First-principles data

Q: What does ωB97M-V/SMD//B3LYP-D4 with no outer waters give for aqueous [Co(NH2OH)(OH)(H2O)4]⁺ (octahedral, quartet, ligand bound by 1 amine N, protonated at O on N; ligand, in any protonation state: hydroxylamine)?
A: The Wiberg index of the cobalt–amine nitrogen bond is 0.20, the Wiberg bond order of the Co–hydroxide bond is 0.29, the lowest Wiberg index between cobalt and an aqua ligand is 0.13 and the maximum Co–OH₂ Wiberg bond index is 0.14.